Formula	Symmetry	System	Theory	Remark	Result
L10 TiGa	P4/mmm	-	r²SCAN	-	formation energy -0.53 eV/atom
Zn3BeSe4	I-42m	-	r²SCAN	-	density 5.10 g/cm³; energy above competing phases 10 meV/atom; cohesive energy 3.15 eV/atom
Mg2Au (210)	Pnma	-	r²SCAN	-	work function 3.96 eV
Sr6La2Bi3Sb3	C2	-	r²SCAN	-	density 5.92 g/cm³; energy above competing phases 2 meV/atom; cohesive energy 3.64 eV/atom
anti-ThCr2Si2-type Gd2BiO2	-	-	r²SCAN	-	formation energy -2.88 eV/atom
Ba19In9N9	C2/m	-	r2SCAN+rVV10	-	formation energy -0.66 eV/atom
Li5Mg	Amm2	-	r2SCAN+rVV10	-	magnetic moment 0.00 μB/atom
PrAg2Zn3 (11-21)	P6/mmm	-	r²SCAN	on (11−21), C next to Pr, H to Pr and Zn	barrier to splitting gaseous CH4 in r2SCAN 1.14 eV; barrier to splitting adsorbed CH4 in r2SCAN 1.42 eV; transition-state energy for splitting CH4 in r2SCAN 1.14 eV
Ni2PtSi4 (101)	C2/m	treated as non-magnetic	r²SCAN	-	work function 4.81 eV
Hf2TaRu5B2	P4/mbm	-	r²SCAN	-	density 12.97 g/cm³; energy above competing phases -69 meV/atom; cohesive energy 7.21 eV/atom; states at Fermi level 0.30 per eV per atom
Ag2HgGeTe2S2	C2	-	HSE06	-	computed least direct gap 0.75 eV; computed band gap with spin-orbit coupling 0.63 eV
Mg3HgTe4	P-43m	-	r2SCAN+rVV10	-	elongation of the equilibrium shape 1; flatness of the equilibrium shape 1; share of the equilibrium shape on its main form of face 76 %; mean surface energy of the equilibrium shape 0.423 J/m²; formation energy of a 5 nm particle -0.688 eV per atom; sphericity of the equilibrium shape 0.94
Y2Co3Ru3B4	P2/m	-	r²SCAN	-	bulk modulus 211 GPa
K6OTe2	Fm-3m	-	r2SCAN+rVV10	-	magnetic moment 0.00 μB/atom
SrGa2O(BO3)2	R-3c	-	r2SCAN+rVV10	-	density 3.43 g/cm³; energy above competing phases 82 meV/atom; cohesive energy 5.93 eV/atom
Pt5GeP	P4/mmm	-	r²SCAN	-	formation energy -0.30 eV/atom
Tl2Hg5Te8	I-4m2	-	r2SCAN+rVV10	-	shear modulus 12 GPa; Young's modulus 32 GPa
Sb5Se8	F-43m	-	r2SCAN+rVV10	-	volume 31.1 Å³/atom
olivine-type CaMgGeO4	-	-	HSE06	-	computed band gap 5.53 eV
Sc3Si (110)	P42/n	-	r²SCAN	-	work function 3.08 eV
Hf24ZnGe15	Imm2	dilute solid solution of zinc	r²SCAN	-	heat of solution of the dopant 0.23 eV; heat of solution of the dopant at saturation 0.41 eV; change of volume by one atom of the dopant 0.2 Å³; binding energy of the dopant with a vacancy -0.53 eV
Fe3Si2O8	P21/c	-	r2SCANh	-	volume 10.9 Å³/atom
ZrSbSe	Immm	-	r2SCAN+rVV10	-	density 6.94 g/cm³; energy above competing phases 16 meV/atom; cohesive energy 4.93 eV/atom; states at Fermi level 0.16 per eV per atom
SrTiV2O8	C2/m	-	r²SCAN	-	density 3.52 g/cm³; energy above competing phases 5 meV/atom; cohesive energy 6.15 eV/atom
BiZr2NbO8	P-1	-	r2SCAN+rVV10	-	formation energy -3.05 eV/atom
thallium(I) nitrate-III	-	-	HSE06	-	complexity factor of the electrons in HSE06 1.9; electron mass in HSE06, in the lightest direction 2.84 mₑ; electron mass in HSE06, in the heaviest direction 2.99 mₑ; least vertical distance from the electrons' band to the next, near its edge, in HSE06 0.00 eV; assured complexity factor of the electrons in HSE06 0.9; assured density-of-states mass of the electrons in HSE06 2.36 mₑ
MAX-phase Zr2GaC	-	dilute solid solution of iridium	r²SCAN	-	heat of solution of Ir 0.08 eV; heat of solution of Ir at saturation 1.43 eV; change of volume by one atom of Ir -5.3 Å³
ordered Mg0.5Zn0.5Se	Pmn21	Ge_Se center	the study of a defect (r2SCAN+rVV10, against HSE06's band edges)	-	defect's formation energy in mid-gap, under the growth that favours it 2.63 eV; defect's formation energy in mid-gap on its cheapest site, under the growth that favours it 2.63 eV
La2ZnO2	I4/mmm	-	r²SCAN	-	surface energy of the lowest termination of the easiest face 0.54 J/m²; work function of the lowest termination of the easiest face 3.29 eV
Mg3InN	Pm-3m	-	r²SCAN	-	magnetic moment 0.00 μB/atom
Hf3ZrN	Pmn21	(010) surface	r²SCAN	-	adsorption energy of whole H2 in r2SCAN -0.37 eV
BiGaO3 (01-12)	R3c	-	r²SCAN	-	surface energy 0.75 J/m2